1. Cd4BeTe5 (I-4), Na on Be's site: the study of a defect (r2SCAN+rVV10, against HSE06's band edges, with one trapped carrier's self-interaction removed) defect formation energy for a midgap Fermi level, minimized over the allowed atomic chemical potentials 0.74 eV, ΔH$_{f}$ of the defect at E$_{F}$ = E$_{VBM}$ + E$_{g}$/2 on its energetically preferred site, in its most favorable growth limit 0.74 eV
2. RbMnGaF6 (P312): r²SCAN modulus of rigidity 14 GPa, Young's modulus 37 GPa
3. Te$_{2}$SeO$_{7}$ (#31): r2SCAN+rVV10 modulus of rigidity 20 GPa, Young's modulus 51 GPa
4. LiLa2TaO6 (P21/c): HSE theoretical smallest direct gap 5.67 eV, theoretical band-gap energy (incl. SOC) 5.63 eV, density 7.19 g/cm³, signed distance to the hull of all other phases (positive above) 9 meV/atom
5. La3YO6 (Ia-3): r²SCAN conduction-band density of states effective mass 0.66 m_0, valence-band DOS effective mass 1.62 m_0, minimum energy separation to the next conduction band for states near the CBM 0.72 eV, smallest principal value of the conduction-band effective mass tensor 0.69 m_0, effective electron mass m$_{n}$* in the direction of largest mass 0.69 m_0, energy of the lowest opposite-spin conduction state above the conduction band minimum 0.00 eV
6. Fe$_{3}$Co$_{4}$Ga (#123), (100) face: r²SCAN r2SCAN-calculated hydrogen adsorption energy ΔE_H -0.72 eV, r2SCAN-calculated sulfur adsorption energy ΔE_S -2.64 eV, hydrogen adsorption energy minus sulfur adsorption energy with the r2SCAN meta-GGA functional 1.92 eV
7. La$_{3}$Pd$_{4}$ (#148), (41-50) face: r2SCAN+rVV10 work function 3.0 eV
8. Zr4CoPd (I422), (101) surface: r²SCAN surface energy 1.8 J/m^2
9. Sb$_{2}$AsS$_{2}$ (#12): r2SCAN+D4 sliding energy barrier 6.13 meV/Å^2
10. Nb$_{3}$Se$_{3}$S (#176), (10-10) face: r2SCAN+rVV10 surface energy 0.9 J/m^2
11. Au$_{2}$Bi$_{3}$ (#194): HSE06 with spin-orbit coupling theoretical band gap 0.0 eV
12. ScAl$_{7}$Ta$_{16}$O$_{48}$ (#69): r²SCAN formation energy -3.1 eV atom⁻¹
13. zirconium nitride fluoride (ZrNF) (#14): r²SCAN formation energy -2.8 eV atom⁻¹
14. Pd$_{5}$GeSb (#123): r2SCAN+rVV10 density 10.76 g/cm³, signed distance to the hull of all other phases (positive above) 22 meV/atom, cohesive energy 4.62 eV atom⁻¹, electronic density of states at the Fermi level N(E$_{F}$) 0.37 per eV per atom
15. aluminum monosulfide (AlS) (#160): r2SCAN+D4 modulus of rigidity 21 GPa, Young's modulus 51 GPa
16. iron trialuminide (FeAl$_{3}$) (#136): r2SCAN+rVV10 B$_{0}$ 122 GPa